Relaxed structures from a DFT study of these cases:
- an N vacancy with added 2 F near the interface of pseudomorphic Al0.25Ga0.75N on GaN(0001)
- an N vacancy near the interface of pseudomorphic Al0.25Ga0.75N on GaN(0001)

They can include metastable forms and reference structures, such as a clean host or a free molecule. Learned potentials proposed many of the starting structures, and made any amorphous part.

A periodic cell (Al20F2Ga140N159, charge +1), relaxed in r2SCAN:
321
Lattice="12.7344 0 0 0 11.0283 0 0 0 25.7721" pbc="T T T"
N 3.182 1.838 0.67
N 6.365 1.84 0.714
N 9.549 1.838 0.669
N 12.733 1.84 0.715
N 1.588 4.593 0.715
N 4.775 4.594 0.714
N 7.956 4.594 0.714
N 11.143 4.594 0.715
N 3.182 7.354 0.715
N 6.365 7.353 0.668
N 9.549 7.354 0.714
N 12.733 7.351 0.67
N 1.592 10.109 0.716
N 4.772 10.108 0.716
N 7.958 10.108 0.714
N 11.139 10.109 0.714
Ga 1.595 0.922 1.338
Ga 4.768 0.922 1.337
Ga 7.961 0.922 1.335
Ga 11.136 0.922 1.336
Ga 3.182 3.67 1.337
Ga 6.364 3.676 1.346
Ga 9.549 3.67 1.336
Ga 12.733 3.676 1.349
Ga 1.585 6.436 1.336
Ga 4.779 6.436 1.335
Ga 7.951 6.437 1.334
Ga 11.145 6.436 1.336
Ga 3.182 9.19 1.349
Ga 6.365 9.184 1.337
Ga 9.549 9.191 1.346
Ga 12.732 9.185 1.335
N 1.589 0.922 3.295
N 4.769 0.922 3.292
N 7.955 0.922 3.29
N 11.138 0.922 3.292
N 3.178 3.676 3.294
N 6.361 3.677 3.297
N 9.546 3.676 3.292
N 12.73 3.678 3.302
N 1.587 6.436 3.292
N 4.773 6.437 3.291
N 7.95 6.438 3.288
N 11.139 6.437 3.292
N 3.179 9.193 3.3
N 6.362 9.191 3.292
N 9.546 9.195 3.297
N 12.73 9.192 3.29
Ga 3.18 1.839 3.928
Ga 6.362 1.839 3.924
Ga 9.545 1.837 3.922
Ga 12.73 1.839 3.926
Ga 1.588 4.598 3.925
Ga 4.77 4.599 3.922
Ga 7.952 4.6 3.917
Ga 11.137 4.598 3.923
Ga 3.181 7.354 3.923
Ga 6.361 7.356 3.927
Ga 9.543 7.356 3.918
Ga 12.731 7.357 3.921
Ga 1.587 10.112 3.926
Ga 4.772 10.112 3.926
Ga 7.953 10.113 3.924
Ga 11.139 10.112 3.924
N 3.178 1.84 5.884
N 6.359 1.842 5.882
N 9.543 1.836 5.877
N 12.728 1.841 5.888
N 1.586 4.6 5.887
N 4.768 4.601 5.879
N 7.945 4.603 5.872
N 11.133 4.601 5.885
N 3.179 7.358 5.88
N 6.358 7.358 5.883
N 9.537 7.362 5.873
N 12.73 7.362 5.875
N 1.586 10.113 5.885
N 4.769 10.114 5.884
N 7.95 10.115 5.882
N 11.137 10.113 5.883
Ga 1.588 0.921 6.513
Ga 4.77 0.922 6.516
Ga 7.949 0.922 6.512
Ga 11.133 0.921 6.509
Ga 3.182 3.678 6.505
Ga 6.358 3.68 6.509
Ga 9.53 3.675 6.488
Ga 12.727 3.681 6.508
Ga 1.586 6.445 6.503
Ga 4.768 6.438 6.512
Ga 7.95 6.439 6.507
Ga 11.133 6.452 6.489
Ga 3.179 9.195 6.515
Ga 6.359 9.195 6.514
Ga 9.541 9.198 6.511
Ga 12.728 9.196 6.514
N 9.514 3.671 8.438
N 11.127 6.468 8.441
N 1.587 0.921 8.477
N 4.766 0.924 8.475
N 7.948 0.926 8.471
N 11.132 0.923 8.473
N 3.185 3.675 8.463
N 6.354 3.68 8.47
N 12.722 3.687 8.488
N 4.766 6.439 8.471
N 7.947 6.441 8.466
N 1.584 6.45 8.462
N 3.178 9.196 8.477
N 6.358 9.197 8.472
N 9.539 9.205 8.473
N 12.726 9.196 8.475
Ga 11.083 4.629 9.01
Ga 3.179 1.841 9.108
Ga 6.358 1.843 9.104
Ga 9.538 1.843 9.095
Ga 12.727 1.826 9.08
Ga 1.612 4.617 9.059
Ga 4.77 4.603 9.101
Ga 7.941 4.605 9.093
Ga 3.179 7.359 9.104
Ga 6.357 7.361 9.101
Ga 9.533 7.368 9.095
Ga 12.723 7.358 9.1
Ga 1.585 10.108 9.106
Ga 4.771 10.116 9.107
Ga 7.945 10.12 9.104
Ga 11.134 10.112 9.106
N 11.053 4.643 10.943
N 1.607 4.609 11.033
N 3.174 1.841 11.071
N 6.359 1.841 11.065
N 9.548 1.845 11.06
N 12.73 1.854 11.085
N 4.766 4.603 11.059
N 7.941 4.609 11.054
N 3.173 7.349 11.066
N 12.722 7.348 11.066
N 6.355 7.363 11.058
N 9.528 7.374 11.053
N 1.581 10.11 11.065
N 4.771 10.117 11.067
N 7.944 10.126 11.063
N 11.142 10.121 11.072
Ga 12.682 3.738 11.348
Ga 1.596 0.911 11.712
Ga 4.771 0.923 11.709
Ga 7.952 0.93 11.704
Ga 11.133 0.928 11.702
Ga 3.187 3.677 11.696
Ga 6.359 3.681 11.681
Ga 9.529 3.687 11.663
Ga 1.582 6.437 11.702
Ga 4.772 6.438 11.7
Ga 7.943 6.447 11.694
Ga 11.111 6.456 11.687
Ga 3.183 9.19 11.684
Ga 6.36 9.197 11.704
Ga 9.534 9.209 11.683
Ga 12.728 9.188 11.705
F 12.394 4.507 13.079
N 9.555 3.65 13.64
N 6.391 3.67 13.63
N 3.219 9.161 13.633
N 9.519 9.23 13.632
N 1.672 0.824 13.668
N 4.749 0.94 13.672
N 11.121 0.931 13.673
N 8.001 0.959 13.666
N 3.253 3.645 13.659
N 4.817 6.445 13.665
N 1.571 6.458 13.676
N 7.915 6.458 13.661
N 11.095 6.569 13.667
N 0 9.147 13.671
N 6.37 9.164 13.667
Al 3.183 1.83 14.284
Ga 6.372 1.84 14.287
Al 9.562 1.848 14.284
F 0.717 3.165 14.34
Ga 4.836 4.595 14.287
Ga 7.943 4.604 14.28
Ga 10.935 4.776 14.311
Ga 3.219 7.358 14.296
Al 6.364 7.362 14.273
Ga 9.488 7.421 14.296
Al 12.719 7.354 14.281
Ga 1.637 10.021 14.295
Ga 4.784 10.115 14.289
Ga 7.943 10.139 14.291
Ga 11.119 10.067 14.293
Ga 1.843 4.708 14.397
Ga 0.043 1.443 14.451
N 3.179 1.834 16.178
N 9.56 1.829 16.172
N 6.372 1.872 16.242
N 4.83 4.572 16.244
N 7.949 4.571 16.235
N 11.208 4.564 16.194
N 0.009 7.344 16.172
N 6.373 7.35 16.167
N 3.2 7.383 16.249
N 9.548 7.382 16.25
N 4.749 10.09 16.244
N 7.992 10.091 16.245
N 11.106 10.068 16.246
N 12.722 1.767 16.338
N 1.615 4.613 16.299
N 1.636 10.061 16.252
Al 0.039 3.637 16.804
Ga 1.632 0.88 16.907
Ga 4.777 0.919 16.856
Ga 7.964 0.92 16.858
Ga 11.104 0.88 16.912
Ga 3.222 3.657 16.887
Al 6.386 3.67 16.853
Ga 9.564 3.653 16.855
Ga 4.795 6.43 16.861
Ga 7.953 6.431 16.858
Ga 11.16 6.442 16.859
Ga 1.599 6.462 16.894
Ga 0.002 9.174 16.864
Al 3.201 9.179 16.862
Ga 6.371 9.18 16.856
Al 9.543 9.18 16.861
N 0.01 3.663 18.706
N 6.379 3.671 18.739
N 3.192 9.182 18.747
N 9.553 9.182 18.745
N 1.641 0.921 18.84
N 4.75 0.933 18.809
N 7.996 0.934 18.809
N 11.101 0.92 18.844
N 3.199 3.628 18.826
N 9.565 3.632 18.8
N 4.816 6.445 18.811
N 7.93 6.444 18.807
N 11.182 6.441 18.802
N 1.565 6.455 18.831
N 0.002 9.146 18.814
N 6.372 9.146 18.808
Ga 0.005 1.836 19.416
Al 3.197 1.829 19.435
Ga 6.373 1.84 19.421
Al 9.549 1.833 19.429
Ga 1.59 4.583 19.413
Ga 4.796 4.588 19.428
Ga 7.963 4.586 19.419
Ga 11.166 4.579 19.412
Al 0.003 7.348 19.427
Al 6.373 7.347 19.418
Ga 9.553 7.349 19.419
Ga 3.196 7.354 19.432
Ga 1.605 10.088 19.436
Ga 4.777 10.101 19.423
Ga 7.967 10.101 19.422
Ga 11.137 10.089 19.438
N 3.19 1.833 21.314
N 9.551 1.837 21.309
N 0 7.347 21.308
N 6.372 7.348 21.302
N 0.003 1.872 21.369
N 6.37 1.872 21.373
N 1.561 4.569 21.367
N 4.815 4.573 21.377
N 7.932 4.571 21.37
N 11.182 4.569 21.364
N 3.189 7.385 21.38
N 9.555 7.384 21.37
N 1.627 10.081 21.383
N 4.746 10.086 21.375
N 7.995 10.087 21.373
N 11.112 10.082 21.384
Ga 1.601 0.918 21.982
Ga 4.774 0.918 21.986
Ga 7.967 0.919 21.983
Ga 11.139 0.919 21.98
Al 0.004 3.67 21.98
Ga 3.187 3.665 21.981
Al 6.373 3.671 21.982
Ga 9.556 3.666 21.981
Ga 1.588 6.43 21.979
Ga 4.788 6.433 21.984
Ga 7.955 6.432 21.979
Ga 11.151 6.43 21.98
Ga 0.002 9.175 21.99
Al 3.188 9.185 21.987
Ga 6.37 9.178 21.981
Al 9.552 9.184 21.983
N 1.627 0.937 23.934
N 4.742 0.936 23.936
N 7.995 0.936 23.934
N 11.109 0.937 23.932
N 3.184 3.634 23.933
N 9.553 3.635 23.932
N 0.001 3.674 23.869
N 6.369 3.673 23.87
N 1.558 6.45 23.932
N 11.178 6.449 23.932
N 4.812 6.451 23.935
N 7.925 6.45 23.931
N 0.001 9.147 23.939
N 6.368 9.148 23.933
N 3.185 9.188 23.874
N 9.55 9.186 23.871
Ga 0.001 1.84 24.536
Al 3.184 1.836 24.545
Ga 6.368 1.84 24.537
Al 9.552 1.836 24.544
Ga 1.589 4.59 24.537
Ga 4.78 4.59 24.536
Ga 7.956 4.591 24.536
Ga 11.148 4.59 24.537
Al 0.001 7.348 24.546
Ga 3.184 7.354 24.537
Al 6.368 7.35 24.544
Ga 9.551 7.353 24.536
Ga 1.597 10.105 24.538
Ga 4.773 10.104 24.538
Ga 7.963 10.104 24.536
Ga 11.138 10.105 24.536

A periodic cell (Al20F2Ga140N159, charge +1), relaxed in r2SCAN:
321
Lattice="12.7344 0 0 0 11.0283 0 0 0 25.7721" pbc="T T T"
N 3.182 1.838 0.67
N 6.365 1.84 0.714
N 9.549 1.838 0.668
N 12.733 1.84 0.714
N 1.588 4.594 0.715
N 4.775 4.594 0.714
N 7.955 4.594 0.713
N 11.143 4.594 0.715
N 3.182 7.354 0.715
N 6.365 7.353 0.669
N 9.549 7.354 0.713
N 12.733 7.351 0.669
N 1.592 10.109 0.716
N 4.772 10.108 0.716
N 7.958 10.108 0.713
N 11.139 10.109 0.713
Ga 1.595 0.922 1.337
Ga 4.768 0.922 1.337
Ga 7.961 0.921 1.334
Ga 11.136 0.922 1.335
Ga 3.181 3.67 1.337
Ga 6.364 3.676 1.347
Ga 9.548 3.67 1.335
Ga 12.732 3.676 1.349
Ga 1.585 6.435 1.336
Ga 4.779 6.436 1.336
Ga 7.951 6.437 1.334
Ga 11.145 6.436 1.336
Ga 3.182 9.19 1.349
Ga 6.365 9.184 1.337
Ga 9.548 9.191 1.345
Ga 12.732 9.185 1.334
N 1.589 0.921 3.294
N 4.768 0.921 3.292
N 7.953 0.92 3.289
N 11.136 0.921 3.291
N 3.177 3.675 3.293
N 6.359 3.676 3.297
N 9.544 3.675 3.291
N 12.729 3.677 3.302
N 1.586 6.434 3.292
N 4.772 6.435 3.292
N 7.949 6.437 3.288
N 11.139 6.436 3.292
N 3.179 9.191 3.3
N 6.361 9.19 3.293
N 9.544 9.194 3.296
N 12.73 9.19 3.289
Ga 3.18 1.839 3.927
Ga 6.361 1.838 3.924
Ga 9.543 1.836 3.92
Ga 12.729 1.837 3.924
Ga 1.587 4.597 3.925
Ga 4.769 4.597 3.924
Ga 7.95 4.598 3.917
Ga 11.135 4.597 3.922
Ga 3.179 7.353 3.924
Ga 6.36 7.354 3.927
Ga 9.541 7.355 3.917
Ga 12.731 7.355 3.921
Ga 1.586 10.11 3.923
Ga 4.771 10.111 3.926
Ga 7.952 10.112 3.924
Ga 11.138 10.109 3.921
N 3.178 1.841 5.883
N 6.358 1.84 5.882
N 9.539 1.835 5.873
N 12.726 1.838 5.886
N 1.583 4.598 5.887
N 4.764 4.598 5.882
N 7.942 4.601 5.872
N 11.131 4.599 5.884
N 3.176 7.354 5.883
N 6.356 7.356 5.883
N 9.535 7.36 5.872
N 12.731 7.359 5.876
N 1.585 10.109 5.881
N 4.767 10.112 5.884
N 7.948 10.113 5.882
N 11.135 10.108 5.878
Ga 1.59 0.917 6.505
Ga 4.768 0.921 6.516
Ga 7.947 0.921 6.513
Ga 11.128 0.917 6.502
Ga 3.177 3.677 6.51
Ga 6.355 3.678 6.51
Ga 9.527 3.673 6.487
Ga 12.725 3.678 6.506
Ga 1.584 6.439 6.507
Ga 4.767 6.436 6.513
Ga 7.948 6.437 6.507
Ga 11.131 6.451 6.487
Ga 3.177 9.191 6.514
Ga 6.358 9.193 6.514
Ga 9.539 9.195 6.51
Ga 12.726 9.195 6.511
N 9.512 3.67 8.438
N 11.127 6.468 8.437
N 1.593 0.913 8.463
N 4.764 0.922 8.475
N 7.947 0.924 8.473
N 11.122 0.914 8.461
N 3.174 3.676 8.473
N 6.349 3.677 8.47
N 12.716 3.679 8.486
N 1.582 6.44 8.471
N 4.764 6.436 8.472
N 7.945 6.438 8.465
N 3.176 9.19 8.477
N 6.357 9.195 8.473
N 9.537 9.2 8.472
N 12.725 9.196 8.472
Ga 11.08 4.629 9.006
Ga 3.176 1.839 9.107
Ga 6.356 1.84 9.105
Ga 9.537 1.843 9.098
Ga 12.724 1.806 9.056
Ga 1.597 4.607 9.075
Ga 4.765 4.601 9.103
Ga 7.937 4.601 9.093
Ga 3.178 7.354 9.106
Ga 6.356 7.358 9.101
Ga 9.531 7.363 9.093
Ga 12.723 7.358 9.094
Ga 1.584 10.105 9.103
Ga 4.769 10.114 9.106
Ga 7.944 10.117 9.104
Ga 11.131 10.109 9.104
N 11.054 4.649 10.938
N 12.728 1.814 11.029
N 3.171 1.843 11.07
N 6.356 1.837 11.066
N 9.547 1.847 11.063
N 1.571 4.593 11.077
N 4.755 4.602 11.06
N 7.932 4.606 11.051
N 3.17 7.343 11.07
N 6.353 7.36 11.059
N 9.53 7.364 11.056
N 12.726 7.35 11.059
N 1.581 10.106 11.064
N 4.768 10.114 11.066
N 7.946 10.12 11.064
N 11.138 10.114 11.068
Ga 12.653 3.69 11.333
Ga 1.589 0.912 11.696
Ga 4.767 0.921 11.709
Ga 7.95 0.925 11.703
Ga 11.132 0.924 11.699
Ga 3.181 3.675 11.709
Ga 6.351 3.677 11.682
Ga 9.518 3.688 11.684
Ga 1.578 6.435 11.701
Ga 4.771 6.436 11.703
Ga 7.94 6.439 11.694
Ga 11.12 6.447 11.663
Ga 3.18 9.189 11.683
Ga 6.359 9.194 11.703
Ga 9.536 9.199 11.683
Ga 12.726 9.188 11.703
F 11.886 3.581 13.075
N 6.368 3.66 13.629
N 11.162 6.449 13.641
N 3.202 9.181 13.633
N 9.538 9.188 13.634
N 1.643 0.873 13.66
N 4.738 0.939 13.671
N 7.986 0.93 13.665
N 11.105 0.918 13.673
N 9.434 3.639 13.662
N 3.275 3.652 13.666
N 1.569 6.446 13.673
N 4.816 6.452 13.67
N 7.917 6.455 13.662
N 12.731 9.13 13.67
N 6.364 9.16 13.665
Al 3.18 1.842 14.286
Ga 6.365 1.832 14.287
Al 9.531 1.837 14.278
Ga 4.845 4.599 14.295
Ga 7.898 4.604 14.296
Ga 10.894 4.684 14.309
Al 12.73 7.333 14.286
Ga 3.221 7.38 14.297
Al 6.369 7.366 14.275
Ga 9.525 7.369 14.281
Ga 1.614 10.052 14.29
Ga 4.782 10.118 14.289
Ga 7.951 10.111 14.288
Ga 11.124 10.069 14.292
Ga 0.017 1.551 14.406
F 0.772 3.307 14.42
Ga 1.936 4.754 14.457
N 3.18 1.844 16.18
N 9.555 1.826 16.169
N 6.373 1.873 16.243
N 7.941 4.575 16.25
N 11.205 4.552 16.193
N 0.013 7.344 16.173
N 3.206 7.398 16.248
N 6.378 7.353 16.168
N 9.563 7.371 16.235
N 1.633 10.074 16.246
N 4.752 10.096 16.243
N 7.997 10.084 16.242
N 11.109 10.071 16.244
N 12.72 1.794 16.31
N 1.651 4.646 16.348
N 4.837 4.579 16.252
Al 0.055 3.655 16.8
Ga 1.622 0.894 16.892
Ga 4.776 0.923 16.857
Ga 7.964 0.914 16.855
Ga 11.11 0.889 16.896
Ga 9.558 3.649 16.858
Ga 3.237 3.662 16.911
Al 6.386 3.67 16.863
Ga 4.799 6.438 16.864
Ga 7.959 6.433 16.858
Ga 11.167 6.431 16.856
Ga 1.61 6.487 16.918
Ga 0.002 9.178 16.86
Al 3.201 9.193 16.86
Ga 6.373 9.182 16.856
Al 9.551 9.174 16.852
N 0.016 3.67 18.704
N 6.38 3.672 18.747
N 3.193 9.189 18.745
N 9.556 9.18 18.738
N 1.639 0.929 18.83
N 4.75 0.936 18.809
N 7.997 0.933 18.807
N 11.105 0.926 18.833
N 3.206 3.63 18.843
N 9.566 3.633 18.802
N 4.817 6.45 18.814
N 7.934 6.448 18.807
N 11.187 6.441 18.8
N 1.57 6.468 18.849
N 0.004 9.149 18.811
N 6.373 9.149 18.808
Ga 0.006 1.843 19.412
Al 3.197 1.829 19.437
Ga 6.374 1.84 19.423
Al 9.551 1.833 19.425
Ga 1.594 4.59 19.416
Ga 4.801 4.593 19.437
Ga 7.966 4.589 19.42
Ga 11.169 4.58 19.411
Al 0.002 7.354 19.431
Ga 3.201 7.364 19.439
Al 6.377 7.351 19.419
Ga 9.558 7.35 19.419
Ga 1.604 10.096 19.432
Ga 4.779 10.105 19.423
Ga 7.971 10.101 19.419
Ga 11.138 10.095 19.431
N 3.19 1.833 21.316
N 9.552 1.838 21.306
N 0 7.351 21.311
N 6.374 7.35 21.303
N 0.004 1.875 21.367
N 6.372 1.873 21.374
N 1.563 4.573 21.37
N 4.817 4.576 21.383
N 7.934 4.573 21.371
N 11.184 4.571 21.364
N 3.192 7.39 21.385
N 9.557 7.385 21.369
N 1.628 10.085 21.38
N 4.748 10.088 21.375
N 7.997 10.087 21.371
N 11.113 10.085 21.378
Ga 1.6 0.92 21.982
Ga 4.775 0.919 21.987
Ga 7.969 0.919 21.982
Ga 11.14 0.922 21.977
Al 0.006 3.673 21.98
Ga 3.188 3.667 21.982
Al 6.375 3.673 21.983
Ga 9.558 3.667 21.98
Ga 1.589 6.434 21.98
Ga 4.79 6.437 21.988
Ga 7.957 6.434 21.98
Ga 11.152 6.431 21.981
Ga 0.002 9.18 21.988
Al 3.189 9.19 21.988
Ga 6.372 9.181 21.98
Al 9.554 9.186 21.981
N 1.627 0.938 23.934
N 4.743 0.937 23.937
N 7.995 0.937 23.933
N 11.109 0.938 23.93
N 3.185 3.635 23.934
N 9.554 3.635 23.931
N 0.002 3.675 23.869
N 6.37 3.674 23.871
N 11.178 6.45 23.932
N 1.558 6.451 23.933
N 4.813 6.452 23.937
N 7.926 6.452 23.931
N 0.001 9.149 23.937
N 6.369 9.149 23.932
N 3.185 9.19 23.875
N 9.551 9.187 23.869
Ga 0.001 1.841 24.536
Al 3.184 1.837 24.545
Ga 6.369 1.841 24.537
Al 9.552 1.837 24.543
Ga 1.589 4.591 24.536
Ga 4.781 4.591 24.536
Ga 7.957 4.592 24.535
Ga 11.149 4.591 24.537
Al 0.001 7.35 24.545
Ga 3.185 7.356 24.537
Al 6.369 7.352 24.545
Ga 9.552 7.354 24.535
Ga 1.597 10.107 24.538
Ga 4.774 10.106 24.539
Ga 7.964 10.105 24.535
Ga 11.139 10.106 24.535

A periodic cell (Al20F2Ga140N159, charge +1), relaxed in r2SCAN:
321
Lattice="12.7344 0 0 0 11.0283 0 0 0 25.7721" pbc="T T T"
N 0 1.843 0.713
N 3.184 1.841 0.667
N 6.368 1.842 0.713
N 9.552 1.841 0.668
N 1.59 4.596 0.714
N 4.777 4.597 0.712
N 7.958 4.597 0.712
N 11.145 4.596 0.713
N 0 7.354 0.668
N 3.184 7.357 0.712
N 6.368 7.356 0.666
N 9.552 7.357 0.713
N 1.594 10.112 0.712
N 4.775 10.111 0.712
N 7.961 10.111 0.714
N 11.141 10.112 0.714
Ga 1.597 0.925 1.334
Ga 4.771 0.924 1.333
Ga 7.965 0.925 1.335
Ga 11.138 0.925 1.336
Ga 0 3.679 1.348
Ga 3.184 3.673 1.334
Ga 6.368 3.679 1.345
Ga 9.551 3.673 1.335
Ga 1.588 6.439 1.335
Ga 4.782 6.44 1.332
Ga 7.954 6.439 1.334
Ga 11.148 6.438 1.335
Ga 0.001 9.188 1.333
Ga 3.184 9.194 1.345
Ga 6.368 9.187 1.336
Ga 9.551 9.193 1.347
N 1.595 0.925 3.29
N 4.778 0.925 3.289
N 7.964 0.925 3.291
N 11.144 0.925 3.293
N 0.003 3.681 3.301
N 3.187 3.679 3.291
N 6.372 3.68 3.295
N 9.554 3.679 3.292
N 1.594 6.44 3.291
N 4.782 6.441 3.286
N 7.96 6.44 3.289
N 11.146 6.439 3.291
N 0.003 9.195 3.289
N 3.187 9.198 3.296
N 6.371 9.194 3.291
N 9.554 9.196 3.299
Ga 0.003 1.842 3.924
Ga 3.188 1.84 3.921
Ga 6.371 1.842 3.922
Ga 9.553 1.842 3.926
Ga 1.596 4.601 3.921
Ga 4.782 4.603 3.915
Ga 7.963 4.602 3.92
Ga 11.145 4.601 3.923
Ga 0.002 7.36 3.92
Ga 3.191 7.359 3.917
Ga 6.372 7.358 3.925
Ga 9.553 7.357 3.921
Ga 1.594 10.114 3.922
Ga 4.781 10.115 3.923
Ga 7.962 10.115 3.925
Ga 11.146 10.115 3.924
N 0.005 1.844 5.886
N 3.191 1.839 5.875
N 6.374 1.845 5.88
N 9.556 1.843 5.882
N 1.6 4.604 5.883
N 4.788 4.606 5.87
N 7.965 4.604 5.877
N 11.147 4.603 5.885
N 0.003 7.365 5.873
N 3.196 7.365 5.872
N 6.375 7.361 5.881
N 9.554 7.361 5.879
N 1.597 10.116 5.881
N 4.784 10.118 5.88
N 7.964 10.117 5.882
N 11.148 10.116 5.884
Ga 1.6 0.924 6.507
Ga 4.784 0.925 6.51
Ga 7.963 0.925 6.514
Ga 11.145 0.924 6.511
Ga 0.006 3.684 6.506
Ga 3.203 3.678 6.486
Ga 6.375 3.683 6.508
Ga 9.551 3.681 6.503
Ga 4.783 6.442 6.506
Ga 7.965 6.441 6.51
Ga 11.147 6.448 6.501
Ga 1.6 6.455 6.488
Ga 0.005 9.199 6.513
Ga 3.192 9.201 6.51
Ga 6.373 9.198 6.512
Ga 9.554 9.198 6.513
N 3.218 3.674 8.436
N 1.605 6.471 8.439
N 1.601 0.926 8.472
N 4.785 0.929 8.469
N 7.967 0.927 8.473
N 11.146 0.924 8.475
N 0.011 3.69 8.486
N 6.379 3.683 8.468
N 9.548 3.678 8.462
N 4.785 6.444 8.464
N 7.967 6.442 8.469
N 11.149 6.453 8.46
N 0.007 9.199 8.473
N 3.193 9.208 8.471
N 6.375 9.2 8.47
N 9.555 9.199 8.475
Ga 1.65 4.632 9.008
Ga 0.006 1.829 9.078
Ga 3.195 1.846 9.093
Ga 6.375 1.846 9.102
Ga 9.555 1.844 9.106
Ga 4.792 4.608 9.091
Ga 7.963 4.606 9.099
Ga 11.121 4.62 9.057
Ga 0.01 7.361 9.098
Ga 3.2 7.371 9.093
Ga 6.376 7.364 9.099
Ga 9.554 7.362 9.103
Ga 1.599 10.115 9.105
Ga 4.788 10.123 9.102
Ga 7.963 10.119 9.105
Ga 11.149 10.111 9.104
N 1.68 4.646 10.941
N 11.126 4.612 11.031
N 3.185 1.848 11.058
N 6.374 1.844 11.063
N 9.56 1.843 11.069
N 0.004 1.857 11.083
N 4.792 4.612 11.053
N 7.967 4.606 11.057
N 0.011 7.35 11.064
N 3.206 7.377 11.052
N 6.379 7.366 11.057
N 9.56 7.351 11.064
N 1.591 10.124 11.07
N 4.789 10.129 11.062
N 7.963 10.12 11.065
N 11.153 10.112 11.063
Ga 0.051 3.74 11.346
Ga 1.6 0.931 11.7
Ga 4.781 0.933 11.702
Ga 7.962 0.926 11.707
Ga 11.137 0.914 11.711
Ga 3.204 3.69 11.661
Ga 6.374 3.684 11.679
Ga 9.546 3.68 11.694
Ga 4.79 6.45 11.693
Ga 7.961 6.441 11.698
Ga 11.151 6.439 11.7
Ga 1.621 6.459 11.685
Ga 0.005 9.191 11.703
Ga 3.199 9.211 11.681
Ga 6.373 9.2 11.702
Ga 9.55 9.192 11.683
F 0.34 4.506 13.079
N 3.178 3.653 13.639
N 6.341 3.672 13.629
N 3.213 9.233 13.631
N 9.514 9.164 13.631
N 11.061 0.826 13.666
N 1.611 0.935 13.671
N 7.984 0.943 13.67
N 4.732 0.962 13.665
N 9.479 3.648 13.657
N 7.916 6.447 13.664
N 4.818 6.461 13.659
N 11.162 6.461 13.674
N 1.638 6.571 13.665
N 12.732 9.15 13.67
N 6.362 9.166 13.666
Ga 6.361 1.843 14.286
Al 9.55 1.833 14.283
Al 3.172 1.851 14.282
F 12.012 3.166 14.339
Ga 4.79 4.607 14.279
Ga 7.896 4.597 14.285
Ga 1.798 4.779 14.31
Al 0.014 7.356 14.28
Ga 3.245 7.423 14.295
Al 6.369 7.365 14.272
Ga 9.514 7.361 14.295
Ga 11.096 10.023 14.294
Ga 1.614 10.07 14.291
Ga 4.79 10.142 14.29
Ga 7.948 10.118 14.288
Ga 12.69 1.446 14.45
Ga 10.889 4.711 14.396
N 3.173 1.832 16.171
N 9.554 1.837 16.176
N 6.361 1.875 16.24
N 1.525 4.566 16.192
N 4.784 4.574 16.233
N 7.903 4.574 16.242
N 12.724 7.347 16.17
N 3.185 7.385 16.248
N 6.36 7.353 16.165
N 9.533 7.386 16.247
N 1.627 10.071 16.245
N 4.741 10.094 16.244
N 7.984 10.093 16.243
N 0.011 1.769 16.336
N 11.118 4.616 16.297
N 11.097 10.064 16.251
Al 12.694 3.64 16.803
Ga 1.629 0.883 16.91
Ga 4.769 0.922 16.856
Ga 7.956 0.922 16.854
Ga 11.1 0.882 16.905
Ga 3.169 3.656 16.854
Al 6.347 3.673 16.852
Ga 9.511 3.66 16.886
Ga 1.573 6.444 16.858
Ga 4.78 6.434 16.856
Ga 7.937 6.433 16.859
Ga 11.133 6.465 16.892
Al 3.189 9.182 16.86
Ga 6.362 9.183 16.855
Al 9.531 9.182 16.861
Ga 12.73 9.177 16.863
N 6.353 3.674 18.737
N 12.722 3.666 18.704
N 3.179 9.184 18.744
N 9.54 9.185 18.746
N 1.632 0.923 18.843
N 4.737 0.937 18.807
N 7.983 0.936 18.807
N 11.091 0.924 18.839
N 3.168 3.634 18.799
N 9.534 3.631 18.825
N 1.551 6.444 18.801
N 4.803 6.447 18.806
N 7.917 6.448 18.81
N 11.168 6.458 18.83
N 6.36 9.149 18.807
N 12.731 9.148 18.813
Al 3.184 1.836 19.427
Ga 6.36 1.843 19.42
Al 9.536 1.831 19.433
Ga 12.728 1.839 19.414
Ga 1.567 4.582 19.41
Ga 4.77 4.589 19.418
Ga 7.937 4.59 19.426
Ga 11.142 4.586 19.412
Ga 3.18 7.352 19.418
Al 6.36 7.35 19.417
Ga 9.537 7.357 19.431
Al 12.73 7.35 19.425
Ga 1.596 10.092 19.437
Ga 4.765 10.104 19.42
Ga 7.955 10.104 19.421
Ga 11.128 10.091 19.435
N 3.183 1.839 21.308
N 9.543 1.835 21.312
N 12.733 7.35 21.306
N 6.362 7.351 21.301
N 6.362 1.875 21.371
N 12.73 1.875 21.368
N 1.55 4.572 21.363
N 4.801 4.574 21.368
N 7.918 4.575 21.375
N 11.171 4.572 21.366
N 3.178 7.386 21.369
N 9.544 7.388 21.379
N 1.62 10.085 21.383
N 4.738 10.089 21.372
N 7.987 10.089 21.373
N 11.106 10.084 21.382
Ga 1.594 0.922 21.978
Ga 4.766 0.921 21.982
Ga 7.959 0.92 21.984
Ga 11.132 0.921 21.98
Ga 3.177 3.669 21.98
Al 6.36 3.674 21.98
Ga 9.545 3.668 21.98
Al 12.728 3.673 21.979
Ga 1.581 6.432 21.979
Ga 4.777 6.435 21.978
Ga 7.945 6.436 21.983
Ga 11.145 6.433 21.978
Al 3.181 9.186 21.982
Ga 6.362 9.181 21.98
Al 9.544 9.188 21.985
Ga 12.73 9.178 21.988
N 1.624 0.94 23.931
N 4.738 0.939 23.933
N 7.991 0.939 23.934
N 11.106 0.939 23.932
N 3.18 3.637 23.931
N 9.548 3.637 23.931
N 6.363 3.676 23.869
N 12.732 3.676 23.867
N 1.555 6.452 23.93
N 4.808 6.453 23.93
N 7.921 6.453 23.933
N 11.175 6.453 23.931
N 12.732 9.149 23.937
N 3.182 9.189 23.87
N 6.365 9.15 23.931
N 9.547 9.191 23.872
Al 3.181 1.839 24.542
Ga 6.365 1.843 24.536
Al 9.549 1.839 24.543
Ga 12.732 1.843 24.535
Ga 1.585 4.593 24.536
Ga 4.777 4.594 24.534
Ga 7.953 4.593 24.534
Ga 11.144 4.593 24.535
Ga 3.182 7.356 24.534
Al 6.365 7.353 24.543
Ga 9.549 7.356 24.535
Al 12.732 7.351 24.544
Ga 1.595 10.108 24.534
Ga 4.77 10.107 24.535
Ga 7.96 10.107 24.537
Ga 11.136 10.108 24.536
